Simulation summary

crystal; system; functional; Mo 3d5/2 core-electron binding energy (CEBE) from EF on a scale anchored to one measured line [eV]; Mo 3d5/2 chemical shift referenced to the substrate's own Mo 3d5/2 line [eV]
Mo(110), with half a layer of O in threefold hollows (2×1); "surface Mo atom (bonded to 2 O and 10 Mo, and to C of the adsorbate; 1.2 Å below the adsorbate-free surface's top heavy atom) beside intact adsorbed CO, coverage 0.89 per nm²"; PBEsol ΔSCF on r2SCAN+rVV10 geometries; 228.16; 0.26